F6 Tl1 V1 (No. 148) by r2SCAN meta-GGA (remark: doubtful) → conduction-band effective mass 4.14 m_0
Li7 O6 Ta1 (No. 146) by rVV10 (remark: doubtful) → conduction-band effective mass 2.42 m_0
Br1 La1 Se1 (No. 62) by MVS → conduction-band effective mass 1.01 m_0
Cu2ZnSnS4 (I-4), at 8 GPa by DFT (PBEsol) → conduction-band effective mass 0.08 m_0